Within DFT (PBEsol), Mg₄ZnO₅ in R3m is found to have a C33 of 223.8 GPa, a C44 of 38.00 GPa, an isotropic Poisson ratio (VRH) of 0.340, an isotropic aggregate VP of 7.359 km s⁻¹, a polycrystalline shear wave velocity of 3.620 km s⁻¹ and a θD from the mean sound velocity of 529.8 K.